First-principles data

PbGd12In3O24 in R-3, (01-12) surface; r2SCAN; E_surf 1.29 J m⁻²
ZrGa₂Ge in I4̄m2; r2SCAN; bulk elastic modulus 107 GPa
Hf₂Pb₂B in R3̄m, no spin; r2SCAN; ΔHf -0.37 eV per atom
W₁₇InAs₂ in I4mm; r2SCAN; magnetic moment 0.00 μ_B/atom
Ce₂MnN₃(101) surface in Immm; PBEsol; E_surf 1.89 J m⁻²
rock-salt LaTe; r2SCAN; calculated density 6.46 g/cm3; atomization energy per atom 4.94 eV per atom; total density of states (TDOS) at EF 0.714 per eV per atom [measured: density = 6.68 g/cm³ (cubic, theoretical density)]
Ba₇Bi₈TeCl₄₀ in P2; HSEsol; magnetic moment 0.00 μ_B/atom
Sc₃MgCo₄Si₄ in Pm; r2SCAN; calculated density 4.92 g/cm3; atomization energy per atom 4.95 eV per atom; total density of states (TDOS) at EF 0.272 per eV per atom